## Nb6CP2 [C2/m]
r²SCAN results
formation energy from the elements: -0.8 eV atom⁻¹

## Nb6CrRu5 [Cmmm]
r²SCAN results
color coordinate L*: 82
redness (a*): -2
b*: 1
colour coordinate C* (CIELAB): 3

## C10H8Br2Fe [P21]
r2SCAN+rVV10 results
electron band mass: 6.20 m_e

## FePd3Pt2 [Cmmm]
r²SCAN results
color coordinate L*: 87
redness (a*): 0.00
b*: 1
colour coordinate C* (CIELAB): 1